Calculated properties

r²SCAN+rVV10 shifted to the HSE06 gap predicts that rhombohedral cesium strontium chloride Cs₄SrCl₆ [R-3c, No. 167] has a direct absorption edge (α = 1 μm⁻¹) of 6.41 eV, a calculated energy difference ΔE (absorption onset minus band gap) of 0.03 eV, a direct absorption edge (α = 10 μm⁻¹) of 7.24 eV, a direct contribution to the absorption coefficient at 589 nm of 0.00 per μm and an ideal solar cell efficiency for a 0.5 μm thick absorber with direct absorption only of 0.0 %.